AlN (wurtzite), Ga content 8.33% and Lu content 8.33% of cation sites, zero stress, one Al₄₀Ga₄Lu₄N₄₈ special quasirandom structure (SQS) | DFT-LDA (remark: the same calculation in r2SCAN+rVV10 missed its lab check) | high-frequency dielectric constant perpendicular to the c axis: 4.83 | high-frequency relative permittivity ε∞ along c: 5.01
AlN (wurtzite), Zn content 8.33% and Hf content 8.33% of cation sites, (0001) film, -2% epitaxial strain, one Al₄₀Zn₄Hf₄N₄₈ SQS supercell | r2SCAN meta-GGA (remark: the same calculation in r2SCAN+rVV10 missed its lab check) | high-frequency dielectric constant perpendicular to the c axis: 4.57 | high-frequency relative permittivity ε∞ along c: 4.88